Computed values

We ran DFT (r2SCAN) on BaAu3In2 (Cmcm) and found that its distance between nearest gold atoms is 2.73 Å, its first-neighbor distance r(Au–In) is 2.73 Å and its first-neighbor distance r(Ba–Au) is 3.45 Å.
We ran DFT (r2SCAN) on Ni5Zn4Al (P4/mmm) and found that its first-neighbor distance r(Ni–Al) is 2.46 Å and its first-neighbor distance r(Ni–Zn) is 2.48 Å.
We ran r2SCAN+U on CaFe2O4-type NaMn2O4 and found that its first-neighbor distance r(Mn–O) is 1.88 Å and its first-neighbor distance r(Na–O) is 2.34 Å.
When Y6C2ON2 (C2/m) is calculated with DFT (r2SCAN), the first-neighbor distance r(Y–O) is 2.35 Å, the first-neighbor distance r(Y–C) is 2.40 Å and the first-neighbor distance r(Y–N) is 2.43 Å.
We ran DFT (r2SCAN) on Ca2Pt3AgAl4 (P-4m2) and found that its first-neighbor distance r(Pt–Al) is 2.47 Å, its first-neighbor distance r(Ag–Al) is 2.54 Å and its first-neighbor distance r(Ca–Pt) is 3.28 Å.
When Sc2Ru3Ir (P63/mmc) is calculated with DFT (r2SCAN), the distance between nearest ruthenium atoms is 2.46 Å, the first-neighbor distance r(Ru–Ir) is 2.65 Å and the first-neighbor distance r(Sc–Ru) is 2.98 Å.
When Mn3Fe (Amm2) is calculated with DFT (r2SCAN), the first-neighbor distance r(Mn–Fe) is 2.55 Å and the distance between nearest manganese atoms is 2.65 Å.
When Ti4VN (Cmc21) is calculated with DFT (r2SCAN), the first-neighbor distance r(Ti–N) is 2.00 Å and the first-neighbor distance r(Ti–V) is 2.64 Å.
We ran DFT (r2SCAN) on LaNiSi (P21/c) and found that its first-neighbor distance r(Ni–Si) is 2.23 Å and its first-neighbor distance r(La–Ni) is 2.81 Å.
When Pt6Cu5B (Immm) is calculated with DFT (r2SCAN), the first-neighbor distance r(Pt–B) is 2.30 Å and the first-neighbor distance r(Pt–Cu) is 2.52 Å.
When MgFe2Mo2O8Cl2 (C2/m) is calculated with r2SCAN+U, the first-neighbor distance r(Mo–O) is 1.74 Å, the first-neighbor distance r(Fe–O) is 2.01 Å, the first-neighbor distance r(Mg–O) is 2.06 Å and the first-neighbor distance r(Mg–Cl) is 2.51 Å.
We ran DFT (r2SCAN) on Ni2CuAu (I-4m2) and found that its first-neighbor distance r(Ni–Au) is 2.60 Å, its first-neighbor distance r(Ni–Cu) is 2.60 Å and its distance between nearest nickel atoms is 2.60 Å.
We ran DFT (r2SCAN) on TiP4O12 (C2/c) and found that its first-neighbor distance r(P–O) is 1.44 Å and its first-neighbor distance r(Ti–O) is 1.92 Å.
We ran DFT (r2SCAN) on Mg3Pd2Al7 (R-3m) and found that its first-neighbor distance r(Pd–Al) is 2.57 Å, its distance between nearest aluminum atoms is 2.65 Å, its first-neighbor distance r(Mg–Pd) is 3.09 Å and its first-neighbor distance r(Mg–Al) is 3.12 Å.
When cesium hydrogen selenate (P21/c) is calculated with DFT (r2SCAN), the first-neighbor distance r(H–O) is 1.01 Å, the first-neighbor distance r(Se–O) is 1.62 Å and the first-neighbor distance r(Cs–O) is 3.10 Å.
When La8Zn2Al (C2/m) is calculated with DFT (r2SCAN), the first-neighbor distance r(La–Zn) is 3.16 Å and the first-neighbor distance r(La–Al) is 3.22 Å.